1. Li₂AlSn (space group P4/mmm): r²SCAN calculated density 3.65 g cm⁻³, energy above the lowest-energy combination of other phases 73 meV atom⁻¹, cohesive energy (E_coh) 2.74 eV per atom, N(EF) 0.30 per eV per atom
2. hexagonal Laves phase ScRu₂: r2SCAN+rVV10 ħω_p (largest principal component) 4.88 eV, difference between the maximum and minimum plasma frequencies 1.35 eV
3. Al4CrO5(OH)5 (space group Cm): a learned potential, harmonic, on a structure that the potential relaxed and DFT didn't lowest zone-center optical phonon frequency (MLIP, imaginary shown as negative) 195 cm-1, maximum phonon frequency at Γ from a machine-learned interatomic potential (no NAC) 2784 cm-1, lowest phonon frequency at cell-doubling wavevectors from a machine-learning potential (negative if imaginary) 58 cm-1, largest imaginary phonon frequency from a machine-learning potential (given as negative, 0 if none) 0 cm-1, MLIP maximum phonon frequency 3086 cm-1, average vibrational frequency calculated with a machine-learned force field 779 cm-1
4. LiBeI3 (space group C2/m): r2SCAN+rVV10 magnetic moment per atom 0.0 μ_B/atom
5. PbLuCuSe₃ (space group Cmcm): r²SCAN (remark: without LO-TO splitting) ω_max(Γ) 185 cm-1
6. NaBF₄ (space group I4₁/a): HSE theoretical energy band gap 10.2 eV
7. CuCrS₂ (space group R3m): r2SCAN+rVV10 largest principal effective mass of holes 1.38 m0, energy separation between the highest and second-highest valence bands at the VBM k-point 0.00 eV, minimum CB to CB+1 separation ΔE_min around the CBM 0.48 eV, smallest energy separation to the next band among states near the valence band maximum 0.00 eV
8. NaBa₂BiO (space group P4/mmm): r2SCAN+rVV10 magnetic moment per atom 0.0 μ_B/atom
9. KAgBi2S4 (space group R-3m): PBEsol, harmonic upper edge of the PBEsol phonon spectrum 267 cm-1, PBEsol minimum phonon frequency ω_min (negative if imaginary, otherwise set to 0) 0 cm-1, lowest non-acoustic phonon frequency at Γ using the PBEsol functional (negative values denote imaginary modes) 34 cm-1, average Ag vibrational frequency (PBEsol) 68 cm-1, Ag RMS thermal displacement per Cartesian direction at 298 K from PBEsol 0.135 angstrom, Ag RMS thermal displacement per Cartesian direction at 0 K from PBEsol 0.0498 angstrom
10. BaPtP (space group P2₁3): r2SCAN+rVV10 solar absorptance αs (flat surface) 58 %, −ε′/ε″ (633 nm) 0.00, reflectance (633 nm) 37 %, visible light transmission (VLT) at 10 nm film thickness 33 %, ΔR between polarizations at 633 nm 0 points, intermediate-to-maximum principal plasma frequency ratio 1
11. MgMnI4 (space group R-3m): r2SCAN+rVV10 heat of formation -1.0 eV per atom
12. Y₃Al₄SbSe₁₂ (space group Pm): r2SCAN+rVV10 atomic volume 28 A^3/atom